First-principles data

Task: estimate the HSE06 hybrid DFT result for a (10-11)-oriented CoNi surface in P-3m1, trigonal (4.1 Å thick film).
Answer: calculated E_gap 0.00 eV